DFT results

| Crystal | Space group | Theory | Remark | Energy of mixing from Pb3SnS2Se2 and Pb3SnTe2Se2 in the R-3m structure [meV/atom] |
|---|---|---|---|---|
| Pb3SnTeSSe2 | C2/m | HSE06 | doubtful: it includes the strain energy of another functional's geometry | 24.28 |